First-principles data

Ag1 Ga2 Li1 Te4 (I-4, no. 82) | DFT-HSE06 | calculated band gap Eg 1.98 eV
ordered GeTe0.8Se0.2 (I4/mmm, no. 139) | HSE06+D3 | calculated band gap Eg 0.16 eV